DFT results

| crystal | case | method | net magnetic moment of the simulation cell (spin only) [μB] | maximum site-projected spin moment [μB] |
|---|---|---|---|---|
| eulytine (Bi₄O₁₂Si₃) | H_O defect, substitution level 1/24 | r2SCAN+D4 | 1 | 0.185 |